With DFT (LDA), we obtain for In substituting for Pb in cotunnite (PbCl2) [Pnma] (1 in 8) (remark: doubtful: it includes the strain energy of another functional's geometry) a substitution energy of 1.29 eV.

With DFT (LDA), we obtain for Zn on the In site (site 1 of 2) in γ-indium monoselenide (1 of 14 replaced) (remark: doubtful: it includes the strain energy of another functional's geometry) a substitution energy of 0.46 eV.

With DFT-PBEsol, we obtain for Zn substituting for Mg (next to 10 Mg and 2 Pb) in Mg5Pb [P-62m] (1 in 30) a substitution energy of 0.16 eV.

Calculations on Si substituting for As (next to 3 Al and 1 Ga) in GaAl4As5 [Cm] (1 in 15) with DFT-PBEsol yield a substitution energy of 1.86 eV.